With r²SCAN, we obtain for orthorhombic B2 Co2 La1 [No. 70] (constrained to the YCo₂B₂ lattice) an electron-phonon coupling constant λ of 0.359 and an electrons' mean free path at 300 K of 5.906 nm.

Calculations on cubic Ag1 Mg2 Pd1 [No. 225] with PBEsol yield an electron-phonon coupling constant λ of 0.229 and an electrons' mean free path at 300 K of 22.06 nm.

Calculations on Li2IrIn [F-43m] with PBEsol yield an electron-phonon coupling constant λ of 0.255 and an electrons' mean free path at 300 K of 16.02 nm.

With r²SCAN, we obtain for WNb [P21/m] an electron-phonon coupling constant λ of 0.314 and an electrons' mean free path at 300 K of 12.64 nm.